Computed values

A H$_\text{i}$-La$_\text{Hf}$ pair in ordered Hf$_{0.5}$Zr$_{0.5}$O$_2$ (No. 7) (polar orthorhombic phase, Hf and Zr in alternate (001) planes, charge -2, C1 symmetry, atom: the defect's H, with 1 Zr, 1 Hf, 5 O and 1 La as neighbours) was studied in r2SCAN, where its largest principal self-force constant with all other atoms frozen equals 7.91 eV/Å², its middle eigenvalue of the on-site force-constant matrix with all other atoms held fixed equals 4.72 eV/Å², its on-site force constant along the softest direction (all other atoms fixed) equals 4.52 eV/Å² and its harmonic zero-point energy difference (H minus D) equals 66 meV.
N on As's site next to Se on As's site in zinc-blende GaAs (F-43m) (charge +1, Cs symmetry, atom: the defect's N, with 4 Ga as neighbours) was studied in r2SCAN, where its largest principal self-force constant with all other atoms frozen equals 11.1 eV/Å², its middle eigenvalue of the on-site force-constant matrix with all other atoms held fixed equals 9.74 eV/Å² and its on-site force constant along the softest direction (all other atoms fixed) equals 9.11 eV/Å².
Within r2SCAN, a Si$_\text{Al}$-Ga$_\text{Al}$ pair in alpha-Al$_2$O$_3$ (No. 167) (charge -1, C3 symmetry, atom: the defect's Si, with 6 O as neighbours) is found to have a largest principal self-force constant with all other atoms frozen of 28.4 eV/Å², a middle eigenvalue of the on-site force-constant matrix with all other atoms held fixed of 28.3 eV/Å² and an on-site force constant along the softest direction (all other atoms fixed) of 23.1 eV/Å².
Within r2SCAN, Mg on Si's site next to interstitial F in 4H-SiC (P63mc) (4H polytype, charge 0, Cs symmetry, atom: the defect's F, with 1 C and 1 Mg as neighbours) is found to have a largest principal self-force constant with all other atoms frozen of 41.1 eV/Å², a middle eigenvalue of the on-site force-constant matrix with all other atoms held fixed of 5.26 eV/Å² and an on-site force constant along the softest direction (all other atoms fixed) of 1.52 eV/Å².
A H$_\text{i}$-H$_\text{i}$ pair in sphalerite ZnSe (charge 0, D2d symmetry, atom: the other of the defect's two H, with 1 H as neighbours) was studied in r2SCAN, where its largest principal self-force constant with all other atoms frozen equals 34.0 eV/Å², its middle eigenvalue of the on-site force-constant matrix with all other atoms held fixed equals 1.30 eV/Å², its on-site force constant along the softest direction (all other atoms fixed) equals 0.45 eV/Å² and its harmonic zero-point energy difference (H minus D) equals 57 meV.
A H$_\text{i}$-H$_\text{i}$ pair in orthorhombic hafnium oxide (HfO$_2$) (No. 29) (charge -2, C1 symmetry, atom: the defect's H with the shorter distance to its nearest Hf, with 3 Hf, 4 O and 1 H as neighbours) was studied in r2SCAN, where its largest principal self-force constant with all other atoms frozen equals 10.5 eV/Å², its middle eigenvalue of the on-site force-constant matrix with all other atoms held fixed equals 6.16 eV/Å², its on-site force constant along the softest direction (all other atoms fixed) equals 3.13 eV/Å² and its harmonic zero-point energy difference (H minus D) equals 70 meV.
Within r2SCAN, an O$_\text{i}$-Ge$_\text{Zr}$ pair in m-ZrO$_2$ (charge 0, at a 4-fold site of O, C1 symmetry, atom: the defect's O, with 1 O, 1 Ge and 2 Zr as neighbours) (remark: the structure may be metastable in r2SCAN) is found to have a largest principal self-force constant with all other atoms frozen of 30.4 eV/Å², a middle eigenvalue of the on-site force-constant matrix with all other atoms held fixed of 17.8 eV/Å² and an on-site force constant along the softest direction (all other atoms fixed) of 3.53 eV/Å².